Computed values

* rhombohedral Fe4Co3 (#146): MEAM (force field) atomic volume 11.5 Å^3/atom
* trigonal ordered Ga0.5Al0.5P (#156), uniaxial strain ∥ [0001]: -1.5%: MACE-MPA-0 (machine-learned potential) atomic volume 20.8 Å^3/atom